DFT results

Within RPBE//rev-vdW-DF2, CH3NHC* ⟶ CH3NC* + H* at the Ni-terminated (100) facet of δ-phase Ni2Si (lattice constants b < a < c) is found to have an activation barrier from the adsorbed reactant of 0.91 eV.
C15 Ir2Sc (#227) was studied in r²SCAN (remark: the lattice has imaginary phonons at 295 K in one or more functionals), where its lattice constant a equals 7.359 Å. When it is measured, a = 7.347 Å (C15).
Within PBEsol on rescaled r²SCAN geometries, the bound vacancy–fluorine pair in cubic tungsten (#223) (the lowest of the inequivalent W sites, vacancies in equilibrium, under 1 bar of F2, if no compound forms) (remark: not checked against measurements) is found to have a log10 of the solubility in F atoms per host atom (100 °C) of -38.2, a log10 of the solubility in F atoms per host atom (400 °C) of -22.7 and a log10 of the solubility in F atoms per host atom (800 °C) of -15.5.
An O atom (bonded to C; one of 3 alike) of intact adsorbed Mo(CO)6 on bare Mo(110) slab (areal coverage of 0.89 per square nanometer) was studied in r²SCAN on r²SCAN+rVV10 geometries (remark: partly dissociated, with a bond stretched by over 18%; a charge-transfer final state, so the main line may lie higher), where its Bader charge of O (with the core hole, counting its charge) equals -0.72 e and its adsorbate's gain of Bader electrons with the core hole (which overstates the charge transfer) equals 0.86.
the gas-phase dissociative ionization e⁻ + Ag(NH3) → Ag + NH3⁺ + 2 e⁻ was studied in B2GP-PLYP-D3(BJ)//ωB97X-D3(BJ) (remark: not checked against measurements), where its thermochemical threshold energy at 0 K equals 10.28 eV.
A surface Ir atom (bonded to 9 Ir, and to N of the adsorbate; 0.1 Å above the adsorbate-free surface's top heavy atom; one of 3 alike) beside the adsorbed product of the step NMe2* → NMe* + CH3* (earlier: NMe2 is adsorbed alone) on bare Ir(111) (coverage 0.98 per nm²) was studied in r²SCAN on r²SCAN+rVV10 geometries (remark: the product may have lower forms), where its Bader charge of Ir (ground state) equals 0.14 e and its Bader charge of Ir (with the core hole, counting its charge) equals -0.01 e.
H at an interstitial site in amorphous InGaZnO4 formed by cooling at 270 K/ps (charge -1, hydroxyl O bonded to Zn at 2.01 and 2.06 Å and In at 2.34 Å, next O at 2.54 Å from H) was studied in r²SCAN (remark: a learned potential made the glass; this method's wavenumbers just missed their lab check), where its harmonic O-H stretch wavenumber equals 3694 cm-1, its O-H bond length equals 0.968 Å and its Bader charge of H equals 0.59 e.
Within CCSD(T)//ωB97X-D3(BJ), the gas-phase protolysis AlF3 + CH3CH(CH3)OH → Al(CH3CH(CH3)O)F2 + HF is found to have a reaction enthalpy at 298 K of 40.6 kJ/mol.
Within HSE06 on r²SCAN geometries, an In atom (bonded to 4 O at 2.00 to 2.11 Å) (the higher in coupling of 2 such) in a-InGaZnO (In:Ga:Zn = 2:1:2) (undefected host, quenched structure no. 1) (remark: such values missed their lab check, which had only other elements; a learned potential made the glass) is found to have a quadrupole coupling C_Q of ¹¹⁵In of -204 MHz.
Within HSE, tetragonal TlPd5Se (#123) (r²SCAN geometry) is found to have a mean Fermi velocity of 5.34 ×10⁵ m/s.
Within r²SCAN+rVV10, lone iron adatom on suspended monolayer 1H-MoTe2 with a molybdenum monovacancy (remark: this method missed its lab check) is found to have a binding energy (at its deepest site, against the free atom, positive if bound) of 6.84 eV, an energy relative to bulk Fe (at its deepest site) of -1.96 eV and an energy relative to an adatom on the pristine sheet (at its deepest site) of -5.30 eV.
Within PBEsol + Landauer transport, the asymmetric 55° boundary between (-11 7 4 1)- and (-3 4 -1 -6)-terminated grains of hcp Ru (remark: the same calculation in r2SCAN missed its lab check) is found to have a specific resistance of 0.836 fΩ m², a mean electron reflection probability (incident from the (-11 7 4 1) grain) of 53.3 %, a mean electron reflection probability (incident from the (-3 4 -1 -6) grain) of 60.6 % and a Landauer conductance per area of 0.6815 ×10¹⁵ S/m².
Within r²SCAN+rVV10, aniline adsorbed on bare wurtzite ZnO(10-10) (molecular adsorption, coverage 0.75 nm⁻²) is found to have a net Bader charge on the adsorbate of 0.15 e and a vacuum level shift on adsorption of -0.89 eV.
orthorhombic antipolar Hf0.5Zr0.5O2 (space group No. 61, Pbca) containing tin on 12.5% of its cation sites (unstressed, disorder represented by a single Hf14Zr14Sn4O64 quasirandom cell) was studied in LDA (remark: not checked against measurements), where its energy relative to the polar Pca21 phase equals -13.8 meV per formula unit.
Within CCSD(T)//PBE0-D3(BJ), the gas-phase reaction W(CO)5(PEt3) → W(CO)5 + PEt3 is found to have a bond dissociation enthalpy at 298 K of 232.6 kJ/mol.
Within PBE0-D3(BJ), the gas-phase reaction Co(CO)2(NO)(OH2) → Co(CO)(NO)(OH2) + CO is found to have a Co-C distance to the leaving ligand in the reactant of 1.804 Å, a total Wiberg-Mayer bond order to the leaving ligand of 0.75, a relaxed force constant of the bond that breaks of 225 N/m, a Bader charge on the leaving ligand in the reactant of -0.20 e and an electronic dissociation energy to unrelaxed fragments of 169 kJ/mol.